## Si2B11P (Cm), (010)-oriented surface
DFT (r2SCAN) results
surface formation energy: 3.1 J m-2

## Fe4CoSiB2 (I4/mcm), (112) surface
DFT (r2SCAN) results
surface formation energy: 2.2 J m-2

## MgAu (P4_2/mmc), (113)-oriented surface
DFT (r2SCAN) results
surface formation energy: 0.9 J m-2

## YCuTe2 (P3m1), (0001) surface
DFT (r2SCAN) results
remark: may be polar
surface formation energy: 0.3 J m-2

## HgReCl6 (C2), (001) surface
r2SCAN+rVV10 results
surface formation energy: 0.1 J m-2

## Ti4Mn2InAl (P-4m2), (210) surface
DFT (r2SCAN) results
surface formation energy: 2.0 J m-2

## MgBeB4C4 (Cm), (100)-oriented surface
r2SCAN+rVV10 results
remark: may be polar
surface formation energy: 1.6 J m-2

## CrAs (chromium monoarsenide) (P6_3/mmc), (20-21)-oriented surface
DFT (r2SCAN) results
surface formation energy: 1.5 J m-2

## Ca3YAlTi3O12 (P1), (-112)-oriented surface
DFT (r2SCAN) results
surface formation energy: 1.4 J m-2

## Cs8O(N3)3(SeO4)F (P1), (1-11)-oriented surface
r2SCAN+rVV10 results
remark: perhaps lowered by a distortion
surface formation energy: 0.3 J m-2

## ScPtAl (I4mm), (103)-oriented surface
DFT (r2SCAN) results
surface formation energy: 1.3 J m-2

## CaPdSn (Pnma), (100)-oriented surface
DFT (r2SCAN) results
surface formation energy: 1.1 J m-2